Simulation summary

* reaction Ta(NH3)Cp(CO)2* → Ta(NH2)Cp(CO)2* + H* on N-terminated ε-TaN(10-11): harmonic transition-state theory on optB88-vdW//rev-vdW-DF2 (remark: the same calculation in rev-vdW-DF2 missed its lab check on barriers) log10 of the reverse rate coefficient in s⁻¹ per surface site at 300 °C, for unit coverages of the reacting species -5.6
* SiH3Cl* scission to SiH2Cl* + H* over Ni-terminated δ-phase Ni2Si (100) (lattice axes b < a < c) carrying 2.9 preadsorbed PF3 per nm², surface cell area 1.05 nm²: harmonic transition-state theory on RPBE//rev-vdW-DF2 (remark: the layer rearranges into a higher form than its reference, and a lower one may exist) log10 of the reverse rate coefficient in s⁻¹ per surface site at 300 °C, for unit coverages of the reacting species 12.0
* surface reaction Si2H6* + Cl* ⟶ SiH3SiH2* + HCl* over Si-terminated Mo3Si(110) with 8.9 nm⁻² of preadsorbed Cl, surface cell area 1.35 nm²: harmonic transition-state theory on rev-vdW-DF2 (remark: this method missed its lab check on clean surfaces' barriers; the layer rearranges into a higher form than its reference, and a lower one may exist; the barrier may be too high, as the path starts above the reactants' lowest state; the surface itself rearranges) log10 of the reverse rate coefficient in s⁻¹ per surface site at 300 °C, for unit coverages of the reacting species 1.1
* cleavage of SiHCl3* into SiHCl2* + Cl* on a NbSi2(10-12) slab terminated by Si and pre-covered by 7.8 CH3 per nm², surface cell area 1.53 nm²: harmonic transition-state theory on RPBE//rev-vdW-DF2 (remark: the surface itself rearranges; the barrier may be too high, as the path starts above the reactants' lowest state; the layer rearranges into a higher form than its reference, and a lower one may exist; may include a further rebuilding of the surface; the barrier may be too low, as DFT didn't follow the whole path) log10 of the reverse rate coefficient in s⁻¹ per surface site at 300 °C, for unit coverages of the reacting species -5.6
* Si2H6_ads + Cl_ads → SiH3SiH2_ads + HCl_ads on mixed Ni/Si-terminated NiSi(111) pre-covered with 6.9 Cl per nm², surface cell area 1.16 nm²: harmonic transition-state theory on RPBE//rev-vdW-DF2 (remark: the surface itself rearranges) log10 of the reverse rate coefficient in s⁻¹ per surface site at 300 °C, for unit coverages of the reacting species 0.6
* reaction Ru(C6H6)(chd)* → Ru(cyclo[CH2CHCHCHCHCH])(C6H6)* + H* on Ru(0001), chd: 1,3-cyclohexadiene: harmonic transition-state theory on rev-vdW-DF2 (remark: this method missed its lab check on barriers; an adsorbate's ring lies on the surface, and has nearly left its metal) log10 of the reverse rate coefficient in s⁻¹ per surface site at 300 °C, for unit coverages of the reacting species -20.2
* dissociation of adsorbed Rh(CF3C(O)CC(CF3)O)(CO)2 into adsorbed Rh(CO)2 and adsorbed CF3C(O)CC(CF3)O on Rh(111): harmonic transition-state theory on r²SCAN+rVV10//rev-vdW-DF2 (remark: the same calculation in rev-vdW-DF2 missed its lab check on barriers; a ligand is bound by another atom than usual; the saddle has no imaginary mode on a rigid slab; the barrier may be far too high, as the path may not begin at the reactant's lowest pose; the slab's lower magnetic state isn't used) log10 of the reverse rate coefficient in s⁻¹ per surface site at 300 °C, for unit coverages of the reacting species 9.8
* reaction Al(hfac)(CH3)* → Al(CH3)* + hfac* on Al/Cu-terminated θ-CuAl2(101), hfac: hexafluoroacetylacetonate: harmonic transition-state theory on r²SCAN+rVV10//rev-vdW-DF2 (remark: the same calculation in rev-vdW-DF2 missed its lab check on barriers; the surface itself rearranges; the saddle has no imaginary mode on a rigid slab) log10 of the reverse rate coefficient in s⁻¹ per surface site at 300 °C, for unit coverages of the reacting species 7.8